Calculated properties

We ran TASK on r2SCAN geometries on SnO2 (P42/mnm) doped on the Sn site at an atomic ratio Mn/(Mn+Sn) of 4.17% (1.1×10²¹ cm⁻³) (neutral dopants in a periodic supercell, undoped r2SCAN lattice parameters, without SOC) (remark: not checked against measurements) and found that its spin magnetic moment per dopant atom is 3 Bohr magnetons, its Mn local moment is 3.20 Bohr magnetons and its spin magnetic moment on the atoms coordinating Mn is -0.31 Bohr magnetons.
When a complex of Zr incorporated on the Sc sublattice and the O vacancy (ZrSc–VO) in cubic Sc2O3 (Ia-3) (lowest formation energy configuration for each q) is calculated with r2SCAN (remark: the supercell may bias an open shell's anisotropy; not checked against measurements), the lower bound over defect orientations of the formation energy change per unit tensile biaxial strain in the (001) plane, defect charge 0 is -42 meV/%, the upper bound over defect orientations of the formation energy change per unit tensile biaxial strain in the (001) plane, defect charge 0 is -4 meV/%, the strain derivative of the defect formation energy for uniaxial stress along [110] (tensile strain positive), charge state 0, minimum over defect orientations is -28 meV/% and the strain derivative of the defect formation energy for uniaxial stress along [110] (tensile strain positive), charge state 0, maximum over defect orientations is 8 meV/%.
When gaseous [AlMe2Cl]2 (name: chlorodimethylaluminium dimer) is calculated with G0W0@ωB97X-D3(BJ)//ωB97X-D3(BJ) (remark: not checked against measurements), the binding energy of the occupied level numbered 2 from the HOMO, degenerate sets counted once is 10.4 eV, the binding energy of the occupied level numbered 3 from the HOMO, degenerate sets counted once is 11.2 eV, the binding energy of the occupied level numbered 4 from the HOMO, degenerate sets counted once is 11.9 eV, the binding energy of the occupied level numbered 5 from the HOMO, degenerate sets counted once is 12.4 eV, the binding energy of the occupied level numbered 6 from the HOMO, degenerate sets counted once is 12.8 eV and the binding energy of the occupied level numbered 7 from the HOMO, degenerate sets counted once is 13.3 eV.
We ran PBEsol on the band of the antisymmetric deformation of CH3 bonded to N (the lower in wavenumber of 2 such; 2 modes per cell) at the reacting site after the step SiMe3(NMe2) → SiMe3* + NMe2* on bare molybdenum (110) substrate (A_cell = 1.1 nm²) (remark: such values missed their lab check in r2SCAN+rVV10; the product may have lower forms) and found that its mean harmonic wavenumber weighted by IR intensity is 1302 cm⁻¹.
When a complex of Ca incorporated on the Ga sublattice and Ti incorporated on the Ga sublattice (CaGa–TiGa) in beta-Ga2O3 (charge +1, spin 1/2, on the Ga site with 6 O at a mean 2.00 Å and the Ga site with 6 O at a mean 2.00 Å, about C1 symmetry, nucleus: Ca with 6 O at 2.14 to 2.30 Å, part of the defect, 2.3 Å from the atom with the most spin) is calculated with HSE06 (remark: the isotropic part lacks core polarization), the ⁴³Ca Fermi contact coupling is 2.31 MHz and the anisotropic ⁴³Ca hyperfine constant b (A∥ = a + 2b) is -0.44 MHz.
We ran r2SCAN on HSE06 geometries on a complex of Cl incorporated on the O sublattice and F incorporated on the O sublattice (ClO–FO) in monoclinic ZrO2 (P21/c) (charge -1, spin 1/2, on the O site with 3 Zr at a mean 2.09 Å and the O site with 3 Zr at a mean 2.09 Å, about C1 symmetry, nucleus: Zr with 6 O at 2.09 to 2.37 Å and 1 Cl at 2.49 Å, with the most spin) (remark: this charge is never the stable one) and found that its atomic spin population (Voronoi partitioning) is 0.288 electrons.
When one impact of a neutral 25 eV Cl atom on dimerized Si(100) (2×1) with a single F chemisorbed on every dimer atom (impinging along the normal, aimed 0.1 Å from the highest Si, with the line 0.59 Å from an F atom 1.5 Å over the top and 0.10 Å from an Si atom in the top level, surface at 0 K) is calculated with r2SCAN (remark: not checked against measurements; one trajectory, not a mean), the lasting energy change of the relaxed slab holding the Cl and whatever left it, at rest, relative to the untouched slab and the free projectile is 1.50 eV.
We ran RPBE on rescaled rev-vdW-DF2 geometries on interstitial nitrogen just below the Si/Ti-terminated (0001) surface of Ti5Si3 (least tightly bound of 2 adsorbed N per cell (4.2 per nm²), incorporated at its most favorable site up to 2.15 Å into the slab, with the others kept on the surface) (remark: the same calculation in rev-vdW-DF2 missed its lab check on pure metals; reference state: metastable, as a structure with one of the layer's atoms under the surface lies lower) and found that its energy relative to adsorbed N is -2.25 eV.